Simulation summary

formula  symmetry  functional  resistivity times mean free path, ρλ (along c) [10⁻¹⁶ Ω m²]
infinite-layer SrCuO2  P4/mmm  r2SCAN+D3(BJ)-ATM  2130
CaPtLi2  P4/mmm  BLYP  14.40
LaCuAuGe2  I-4m2  r2SCAN meta-GGA  17.41
Ta2Se  P4/nmm  GGA-PBEsol  25.22